Simulation summary

Al₅MnEr₆O₁₈ (No. 4) by r2SCAN0 => volume per atom 10.0 Å³/atom
AlGaLa₂O₆ (No. 148) by PBE0 => volume per atom 11.3 Å³/atom
MgNiO3 (C2/m) by HSE06 => calculated minimum direct energy gap 3.15 eV
Na₂N₂H₆Te (No. 12) by vdW-DF3-opt2 => calculated band-gap energy 1.79 eV